crystal	symmetry	case	method	result
CuIrRuTa	Pmmm	-	LDA	N(E) within ~0.2 eV of E_F 0.903 states/eV per atom; average Fermi velocity 2.799 10⁵ m/s
SiTe2F5	C2/m	-	LDA	N(E) within ~0.2 eV of E_F 0.222 states/eV per atom
RuW	Pmma	-	vdW-DF2	N(E) within ~0.2 eV of E_F 1.187 states/eV per atom; average Fermi velocity 3.502 10⁵ m/s
TaMg₄O₅	I4/m	-	rSCAN	N(E) within ~0.2 eV of E_F 0.509 states/eV per atom
CdY2Ag	P4/mmm	+2.4% biaxial strain in the (001) plane, other dimensions held	r²SCAN	N(E) within ~0.2 eV of E_F 0.749 states/eV per atom; average Fermi velocity 3.882 10⁵ m/s; E(ε) − E(0) 12.34 meV atom⁻¹; half-trace of the in-plane stress tensor (compression negative) 3.206 GPa
In4NPAs2	P3m1	+1.5% biaxial strain in the (10-10) plane	r²SCAN	N(E) within ~0.2 eV of E_F 0.088 states/eV per atom; E(ε) − E(0) 3.928 meV atom⁻¹; half-trace of the in-plane stress tensor (compression negative) 1.730 GPa
W₃V	Immm	in the unit cell of TaW₃	HSE06	N(E) within ~0.2 eV of E_F 0.333 states/eV per atom; average Fermi velocity 7.304 10⁵ m/s
In₂Cu₄TiMg	P4/mmm	-	AM05	N(E) within ~0.2 eV of E_F 0.343 states/eV per atom
PdLaGeP	P4/nmm	-	HSE12s+SOC	N(E) within ~0.2 eV of E_F 0.355 states/eV per atom
W₂GeSi₃	C2	-	optB88-vdW	N(E) within ~0.2 eV of E_F 0.371 states/eV per atom
Cu₂BaSrAs₂	P-3m1	-	GGA-PBEsol	N(E) within ~0.2 eV of E_F 0.160 states/eV per atom
Al₂Co₃Nb	P4/mmm	-	GGA-PBEsol	N(E) within ~0.2 eV of E_F 0.519 states/eV per atom; G_H 113.4 GPa; E_VRH 287.4 GPa; C11 342.5 GPa; C12 126.6 GPa; C13 147.4 GPa